Simulation summary

NBN(ads) on Ir(111) / rev-vdW-DF2 / shortest bond from adsorbate N to surface Ir 2.03 Å / shortest bond from adsorbate B to surface Ir 2.19 Å / longest N-B bond length within the adsorbate 1.41 Å